Formula & Case & Functional & Remark & Dissociation energy at 0 K [eV] \\
\hline
the gas-phase dissociation i-C3F7I⁻ → CF3CFICF2⁻ (as loosely held pieces) + F & parent molecule: heptafluoro-2-iodopropane & ωB97M-V//ωB97X-D3(BJ) & not checked against measurements & 3.39 \\
gas-phase dissociation InMe2(OiPr)⁺ → InMe(OiPr)⁺ + CH3 & - & ωB97M-V//ωB97X-D3(BJ) & not checked against measurements & 0.92 \\
gas-phase fragmentation of the Ag(PF$_{3}$)⁻ anion to Ag⁻ + PF$_{3}$ & - & ωB97M-V//ωB97X-D3(BJ) & not checked against measurements & 0.33 \\
gas-phase dissociation HCOOMe⁺ → CH3OCO⁺ + H & parent molecule: methyl formate & ωB97M-V//ωB97X-D3(BJ) & not checked against measurements & 0.88 \\
the gas-phase dissociation CrOCl3⁻ → CrCl3⁻ + O & - & ωB97M-V//ωB97X-D3(BJ) & not checked against measurements; unsure, as CCSD(T) disagrees & 4.31 \\
gas-phase dissociation Ir(MeCp)⁻ → Ir⁻ + MeCp & - & ωB97M-V//ωB97X-D3(BJ) & not checked against measurements & 2.50 \\
reaction FeCl(CO)$_{3}$⁺(g) → Fe(CO)$_{3}$⁺(g) + Cl(g) & - & ωB97M-V//ωB97X-D3(BJ) & not checked against measurements; far from the other functionals & 2.87 \\
the gas-phase dissociation RuCp(SiH3)(CO)⁻ (rearranged) → RuCp(CO)⁻ + SiH3 & - & ωB97M-V//ωB97X-D3(BJ) & not checked against measurements & 3.67 \\
anion dissociation (PdOBr⁻ → PdO⁻ + Br, gas phase) & - & ωB97M-V//ωB97X-D3(BJ) & not checked against measurements & 4.22 \\
gas-phase dissociation GeMe(OMe)2⁺ → Ge(OMe)2 + CH3⁺ & - & ωB97M-V//ωB97X-D3(BJ) & not checked against measurements & 4.08 \\
anion dissociation (ZrH$_{2}$F⁻ → ZrHF⁻ + H, gas phase) & - & ωB97M-V//ωB97X-D3(BJ) & not checked against measurements; a ground state's spin is unsure & 3.10 \\
the gas-phase dissociation Zr(NHMe)(OMe)3⁺ → Zr(OMe)3 + NHMe⁺ (rearranged) & - & ωB97M-V//ωB97X-D3(BJ) & not checked against measurements & 2.29 \\